Simulation summary

Crystal  Symmetry  System  Functional  Peak figure of merit with holes at 600 K for the lattice scaled from 300 K
BiScS3  Pnma, #62  temperature: 600, bands: hse06, carriers: holes, doping: 19  derived from AMSET without the carriers' screening of phonons (r²SCAN's bands fitted to HSE06's, with spin-orbit coupling), and from the phonons' Boltzmann equation (r²SCAN+rVV10)  0.168